Computed values

Q: What does MACE-MPA-0 (machine-learned potential) give for Ag₂YLiP₂ (P3̄m1, no. 164)?
A: The lowest optical phonon at the zone centre (negative if imaginary) is 71.15 cm⁻¹.

Task: estimate the DFT (PBEsol) result for AuLiH₂ (R3̄m, no. 166) (under uniaxial strain of -1% in the [112̄0] direction).
Answer: lowest optical phonon at the zone centre (negative if imaginary) 238.7 cm⁻¹

Q: What does rigid-ion Morse (force field) give for TiSiO₄ (F4̄3m, no. 216)?
A: The lowest optical phonon at the zone centre (negative if imaginary) is 80.54 cm⁻¹.

Q: What does DFT (PBEsol) give for BiCo₄In₄Sb₃ (P4̄3m, no. 215) (under uniaxial strain of +1% in the [110] direction)?
A: The lowest optical phonon at the zone centre (negative if imaginary) is 58.37 cm⁻¹.

Task: estimate the DFT-LDA result for SnPt₂Sc (P4/mmm, no. 123).
Answer: lowest optical phonon at the zone centre (negative if imaginary) 26.32 cm⁻¹

Q: What does rev-vdW-DF2 give for Ra₂AsI (R3̄m, no. 166)?
A: The lowest optical phonon at the zone centre (negative if imaginary) is 52.59 cm⁻¹.

Task: estimate the DFT (PBEsol) result for In₂AlPd₉ (Immm, no. 71) (+1.6% (001) biaxial strain).
Answer: lowest optical phonon at the zone centre (negative if imaginary) 58.55 cm⁻¹

Q: What does DFT (PBEsol) give for α-VBiPbO₅ (under uniaxial strain of -0.5% in the [001] direction)?
A: The lowest optical phonon at the zone centre (negative if imaginary) is 42.98 cm⁻¹, the mean electronic relative permittivity is 5.368 and the long-wavelength refractive index (mean over directions) is 2.317.